r2SCAN meta-GGA gives tetragonal V-Ni-Al compound VNi$_{5}$Al$_{4}$ (space group P4/mmm, No. 123) a N_3d(E$_{F}$) of V in states/(eV·V atom) of 1.14, a N_3d(E$_{F}$) of Ni in states/(eV·Ni atom) of 0.53 and a N_3p(E$_{F}$) of Al in states/(eV·Al atom) of 0.23.
r2SCAN meta-GGA gives Ti2Fe3Si4 (space group Cmce) a N_3d(E$_{F}$) of Ti in states/(eV·Ti atom) of 0.68, a N_3d(E$_{F}$) of Fe in states/(eV·Fe atom) of 0.64 and a N_3p(E$_{F}$) of Si in states/(eV·Si atom) of 0.097.